Computed values

Within r2SCAN+rVV10 on rev-vdW-DF2 geometries, an ordered monolayer of the phosphonic acid C11H25O3P (R-PO(OH)2 → RPO3H* + ½ H2, R = undecyl) on clean Ni(111) (surface density 3.85 molecules per nm², 1 in each cell) (remark: not checked against measurements; uncertain by about 0.2 μB) is found to have a Δμ_spin of the ferromagnetic slab (coated − uncoated) of 0.2 μB per molecule.
Within rev-vdW-DF2, an ordered monolayer of the carboxylic acid C13H10O2 (R-COOH → RCOO* + ½ H2, R = biphenyl-4-yl) on bare Co(0001) (4.76 molecules per nm², 2 per cell) (remark: not checked against measurements; uncertain by about 0.2 μB) is found to have a Δμ_spin of the ferromagnetic slab (coated − uncoated) of -0.2 μB per molecule.